r2SCAN+rVV10 gives Co(CO)3(NO) adsorbed on Si(111), with one H on each top Si atom (coverage 0.87 per nm², intact) a d_min(O_ads···H_surf), nonbonded of 2.73 Å.